First-principles data

monoclinic Hg3 Mg3 S4 Se2 (#8) by HSE06 → calculated Eg^dir 1.841 eV
triclinic Cd1 Pb5 S2 Se4 (#1), on the lattice of CdHg5S2Se4 by HISS+SOC → calculated Eg^dir 0.770 eV
tetragonal Ag1 La1 Mo2 O8 (#82), -1.5% biaxial strain in the (001) plane by HSE06 → calculated Eg^dir 3.986 eV
rhombohedral ordered Ba0.5Sr0.5HfO3 (#146) by HSE06 → calculated Eg^dir 6.133 eV
tetragonal Hf1 O4 Si1 (#113) by evGW@r2SCAN → calculated Eg^dir 5.813 eV
tetragonal Ca1 Mo2 O4 (#141), +3.6% uniaxial strain along [100], other dimensions held by r2SCANh → calculated Eg^dir 1.976 eV, highest spin magnetic moment among all atomic sites 2.305 μB
ullmannite-type IrBiTe by HSE06 → calculated Eg^dir 1.286 eV
B2NP (Pmn21), -2.25% uniaxial strain along [010] by HLE17 → calculated Eg^dir 1.789 eV
Zn2SiO4 (I-42d) by r2SCAN → calculated Eg^dir 3.491 eV; vs measured: Zn2SiO4 (willemite, R-3): band gap 5.4 eV
orthorhombic Ag1 Cd2 In1 S2 Se2 (#42), on the lattice of NaCd2InSe2S2 by HSE06 → calculated Eg^dir 1.354 eV
tetragonal Cl1 La1 Te1 (#129) by PBEsol → calculated Eg^dir 0.441 eV
trigonal O6 Sn1 Sr1 W1 (#149) by HSE06 → calculated Eg^dir 4.212 eV